Simulation summary

With r2SCAN+rVV10, we obtain for Si at the coincidence interface of Ru(0001) with two sheets of graphene (most stable site, one solute atom per 0.82 nm², matched at 13:16 surface cells, rotated by 13.9°, graphene strained by -1% and -1%) (remark: an idealized interface, with no sites tried inside the graphene) a solute-to-nearest-Ru distance for the Si solute of 2.48 Å, a solute-to-nearest-C distance for the Si solute of 3.19 Å, a Bader charge of the silicon solute of 0.34 e, a Hirshfeld magnetic moment of the Si solute of 0.00 μB and a V_Vor(Si solute) of 14.6 Å3.